According to DFT-PBEsol, Ca3YHf2As6 (C2/m, #12) has an energy of formation of -1.20 eV per atom.
According to DFT-HSE06, distrontium silicate (Fddd, #70) has an energy of formation of -3.09 eV per atom. In experiments on Sr2SiO4 (phase not stated), the formation enthalpy is -2305 kJ/mol.
At the DFT-PBEsol level, NiTaO4 (I41md) shows an energy of formation of -1.95 eV per atom.
According to PET-OMat-S (machine-learned potential), Sc6Mn3AlGa2C3 (C2/m, #12) has an energy of formation of -0.52 eV per atom.
According to vdW-DF-cx, BiSb3P4S4 (P1) (remark: doubtful: it includes the strain energy of another functional's geometry) has an energy of formation of -0.07 eV per atom.
According to DFT-r2SCAN, Pt4CuAg3Bi8 (P-3m1) has an energy of formation of -0.13 eV per atom.
According to rev-vdW-DF2, dimagnesium silicide (P-62m, #189) (remark: doubtful: it includes the strain energy of another functional's geometry) has an energy of formation of -0.12 eV per atom. As measured, Mg2Si (cubic, Fm-3m) has a formation enthalpy of -63.59 kJ/mol.
According to SevenNet-0 (machine-learned potential), Mg5Pd6Sn (P2/m, #10) (remark: doubtful) has an energy of formation of -0.73 eV per atom.